DFT results

## BeBaSi in P6₃/mmc, compare: mixture
PBE against the same mixture results
ΔE_PBE vs. competing-phase mixture: 134 meV atom⁻¹

## LiAlC₂O₆ in R3̄, compare: mixture
PBE against the same mixture results
ΔE_PBE vs. competing-phase mixture: 1 meV atom⁻¹